First-principles data

Task: estimate the RPBE//rev-vdW-DF2 result for the bond scission CH₃OH(a) → CH₂OH(a) + H(a) on Ru(0001) with an ethylbenzene adlayer of 1.3 molecules/nm² (1.59 nm² cell, PhEt: ethylbenzene) (remark: not checked against measurements).
Answer: reaction energy with each species adsorbed separately 0.14 eV